First-principles data

| Crystal | System | Theory | Remark | Result |
|---|---|---|---|---|
| Al2O3/As-terminated In0.5Ga0.5As(001) | As atom (bonded to 1 Ga at 2.42 Å, 2 Al at 2.45 to 2.63 Å and 1 In at 2.63 Å; 3.7 Å from the defect's centre; 1.0 Å into the In0.5Ga0.5As from the interface) at a regular As-As bond with added F (charge -1; 0.2 Å into the In0.5Ga0.5As from the interface) in a stack | r²SCAN ΔSCF on HSE06 geometries | atoms' shifts narrowly missed their lab check; one small model of the interface; the alloy is an ordered stand-in; the passivant doesn't stay bonded at the defect | As 3d BE shift vs. the same atom without the defect -0.77 eV |
| AlAs (aluminum arsenide) | aluminum–arsenic divacancy, charge 0, atom: As with 3 Al at 2.40 to 2.43 Å, 2.2 Å from the defect | r²SCAN ΔSCF | such values missed their lab check; one k-point can split like atoms by about 0.3 eV | ΔEB(As 3d) relative to the perfect crystal -0.98 eV; initial-state term of ΔEB(As 3d) (defective minus perfect crystal) -0.92 eV; ΔEB(As 3d) due to final-state effects (vs. the pristine host) -0.06 eV |
| CuAu-type InGaAs2 | technetium-for-gallium substitution, In and Ga in alternate (001) planes (the real alloy is mostly random), charge 0, atom: As with 1 Tc at 2.40 Å, 1 Ga at 2.50 Å and 2 In at 2.65 Å, 2.4 Å from the defect | PBEsol ΔSCF on r²SCAN geometries | such values missed their lab check; one k-point can split like atoms by about 0.3 eV | ΔEB(As 3d) relative to the perfect crystal -0.11 eV |